First-principles data

| formula | case | method | remark | vertical level above the valence band of monoclinic HfO2, charge +2 to +1 [eV] | lattice relaxation energy following the vertical +2 → +1 transition [eV] | mass-weighted displacement ΔQ between charge states +2 and +1 [amu^½ Å] |
|---|---|---|---|---|---|---|
| interstitial O near the interface of monoclinic HfO2(001) on amorphous SiO2 | 0.3 Å into the monoclinic HfO2 from interface 2, bonded to 2 O at charge +2, bonded to 2 Hf + 1 Si at charge -2 | HSE06 | one site in one model; the defect moves or rebonds away from this site; its depth differs with its charge; this method missed its lab check; includes rebonding | 5.30 | 4.74 | 12.0 |